- TlNdSe2 (space group R-3m), (0001) surface: r²SCAN surface energy per unit area 0.19 J/m2